DFT results

thermal Rh ALD on Rh(111) using Rh(EtCp)(chd) and O3, doses: 10 Pa for 2 s then 100 Pa for 10 s, with 5 s purges, chd: 1,3-cyclohexadiene by a mean-field microkinetic model on rev-vdW-DF2 (worse than guessing on published processes) (remark: this model missed its lab check; the model has no sink for the precursor's carbon, so any that stays limits growth; self-limited growth) -> net number of Rh atoms deposited per unit area per cycle at 200 °C 2.9 atoms/nm², net number of Rh atoms deposited per unit area per cycle at 300 °C 2.4 atoms/nm², net number of Rh atoms deposited per unit area per cycle at 400 °C 2.1 atoms/nm²